monoclinic BaMo$_{3}$(BO$_{3}$)$_{4}$ (No. 5) | HSE06 | magnitude of the largest Mo magnetic moment within atomic spheres 1.66 μ_B
orthorhombic Ba$_{2}$CaWN$_{4}$ (No. 59) | r²SCAN | Ba-site V$_{zz}$ 15.0 ×10²¹ V/m² | electric field gradient asymmetry η at the barium nucleus 0.59 | absolute value of eQV_zz/h at the barium nucleus 85.6 MHz | highest ν$_{NQR}$(Ba) 45.2 MHz | Ca-site V$_{zz}$ -3.67 ×10²¹ V/m² | electric field gradient asymmetry η at the calcium nucleus 0.33
NH4AgMoS4 (I-4) | HSE06 | calculated band-gap energy 2.02 eV
monoclinic Ba$_{3}$Al$_{10}$GeO$_{20}$ (No. 12) | r²SCAN | single-crystal elastic constant C11 211 GPa | single-crystal elastic constant C12 86.6 GPa | single-crystal elastic constant C13 84.5 GPa | single-crystal elastic constant C22 232 GPa | single-crystal elastic constant C23 103 GPa | single-crystal elastic constant C33 236 GPa